First-principles data

When LiBO2 in No. 9 is calculated with G0W0@r2SCAN, the computed direct QP gap (G₀W₀+SOC) is 12.05 eV and the computed G0W0+SOC direct–fundamental gap difference is 0.28 eV. We ran G0W0@r2SCAN (with r2SCAN's spin-orbit coupling added) on BiAlO3 in No. 54 and found that its computed direct QP gap (G₀W₀+SOC) is 3.98 eV and its computed G0W0+SOC direct–fundamental gap difference is 0.10 eV. We ran G0W0@r2SCAN (with r2SCAN's spin-orbit coupling added) on OsSbTe in P21 and found that its computed direct QP gap (G₀W₀+SOC) is 1.45 eV and its computed G0W0+SOC direct–fundamental gap difference is 0.22 eV.